{"formula": "Cl5 In1 K1 Li1", "sg": "C2/c", "xc": "r2SCAN+rVV10", "K 3p PDOS per atom integrated over occupied states": 6.0, "occupied K 3p band centre relative to the VBM [eV]": -10.95, "In 5s PDOS per atom integrated over occupied states": 0.8, "occupied In 5s band centre relative to the VBM [eV]": -5.91, "In 5p PDOS per atom integrated over occupied states": 1.4, "Cl 3p PDOS per atom integrated over occupied states": 5.6}
{"formula": "Mg1 Sn1 Sr2", "sg": "Fm-3m", "xc": "DFT-r2SCAN", "Fermi-level DOS including spin-orbit effects [per eV per atom]": 0.27}
{"formula": "Au1 Mg11 Sr1", "sg": "C2/m", "xc": "DFT-r2SCAN", "C46 [GPa]": -0.1}
{"formula": "Cl4 K1 Li1 Pb1", "sg": "P2_1/m", "xc": "r2SCAN+rVV10", "mean atomic volume [A^3/atom]": 25.9}